Simulation summary

spinel Ga2ZnO4 in Fd-3m, temperature: 300, grain: 20, mass of: Ga, mass: 27.0 by Boltzmann equation in r²SCAN, with Ga's mass set to 27 → κl,avg (300 K, BTE, r2SCAN, mass of one element modified) 23.99 W/(m·K), maximum directional κL at 300 K from the r2SCAN phonon Boltzmann transport equation with one element's mass modified 23.99 W/(m·K), r2SCAN BTE phonon thermal conductivity κph in the direction of poorest heat conduction at 300 K, with one element assigned a different mass 23.99 W/(m·K), κL,max/κL,min at 300 K (r²SCAN, BTE, mass of one element modified) 1.00, κ_lat (avg., isotopically pure, 300 K, r2SCAN-BTE, mass of one element modified) 24.58 W/(m·K), r²SCAN BTE mode-averaged phonon linewidth normalized by frequency at 300 K with mass substitution on one element 1.20 %
rock salt BiPr by r²SCAN+rVV10 → density 8.38 g/cm^3, energy relative to competing phases -239 meV/atom, N(EF) 0.12 per eV per atom
Rb2PbO3 in Cmc21 by r²SCAN+rVV10 → density 5.91 g/cm^3, energy relative to competing phases -42 meV/atom, cohesive energy 3.62 eV atom⁻¹; vs measured: Rb2PbO3 (Pnma): density = 5.84 g/cm³ (single crystal, X-ray density, X-ray diffraction)
RhMg6Li in I4/mmm by DFT-r2SCAN → net magnetization 0.00 μB per atom
In2PdSr(130) surface in Cmcm by DFT-r2SCAN → work function Φ 3.53 eV
SnZnSbAs in Cc by r²SCAN+rVV10 → net magnetization 0.00 μB per atom
RbCO2N5 in Cc by r²SCAN, of the electrons alone, at long wavelengths → refractive index n 1.584, birefringence magnitude 0.107
PdGdSi3 in I4mm by r²SCAN+rVV10 → elastic shear modulus 49 GPa, E-modulus 129 GPa